First-principles data

We ran r2SCAN+rVV10 on a body-centered cubic Mo(110)/trigonal CaMg$_{2}$As$_{2}$(0001) stack, coincidence cell 3 (remark: this method failed a lab check: work of separation) and found that its work of separation per unit area is 1.71 J m⁻². When an orthorhombic AlInN$_{2}$(110) [wurtzite (10-10)]/tetragonal Ba$_{2}$HfS$_{4}$(110) stack is calculated with r2SCAN+rVV10, the work of separation per unit area is 0.951 J m⁻², the d$_{min}$ (film–substrate) is 1.76 Å and the interfacial dipole shift is -0.205 eV. When a cubic SnTe(110)/cubic Y$_{2}$O$_{3}$(110) stack is calculated with r2SCAN+rVV10, the work of separation per unit area is 0.815 J m⁻², the d$_{min}$ (film–substrate) is 2.10 Å and the interfacial dipole shift is 2.10 eV. We ran r2SCAN+rVV10 on a face-centered cubic Pt(111)/hexagonal NbSe$_{2}$(0001) stack and found that its work of separation per unit area is 1.52 J m⁻², its d$_{min}$ (film–substrate) is 2.39 Å and its contact potential difference is 0.0919 eV. When Pbam Ru5Si3(010) on Fd-3m LaRu2(110) is calculated with r2SCAN+rVV10, the work of separation per unit area is 4.55 J m⁻², the d$_{min}$ (film–substrate) is 2.39 Å and the contact potential difference is 0.813 eV. When a tetragonal Ga$_{2}$AsP(100) [zincblende (110)]/rhombohedral AgScO$_{2}$(0001) stack, coincidence cell 3 is calculated with r2SCAN+rVV10, the work of separation per unit area is 1.61 J m⁻², the d$_{min}$ (film–substrate) is 1.92 Å and the interfacial dipole shift is 1.91 eV. When a face-centered cubic Pd(111)/L12 VRh$_{3}$(111) stack is calculated with r2SCAN+rVV10, the work of separation per unit area is 4.58 J m⁻², the d$_{min}$ (film–substrate) is 2.67 Å and the contact potential difference is 0.240 eV. When P6/mmm YCu5(0001) on Im-3m W(111) is calculated with r2SCAN+rVV10, the work of separation per unit area is 3.87 J m⁻², the d$_{min}$ (film–substrate) is 2.38 Å and the contact potential difference is 0.295 eV.